First-principles data

r²SCAN+rVV10 gives a tetragonal-phase (P4mm) PbTiO₃ (001) capacitor with a SrO-ended SrRuO₃(001) lower electrode and a SrO-ended SrMoO₃(001) upper electrode, shorted (17 cation planes thick, ending in TiO2, cubic perovskite SrRuO3 and cubic perovskite SrMoO3 strained to fit the film, abrupt single-domain model, polarized away from the top interface, at the interface that the polarization points away from) (remark: not checked against measurements) an areal number density of film Ti to electrode O contacts of 6.6 per nm², a shortest distance from a film titanium atom to an electrode oxygen atom of 2.28 Å, an average Ti(film)–O(electrode) bond length of 2.28 Å, an areal number density of film O to electrode Sr contacts of 26.6 per nm², a shortest distance from a film oxygen atom to an electrode strontium atom of 2.54 Å and an average O(film)–Sr(electrode) bond length of 2.54 Å.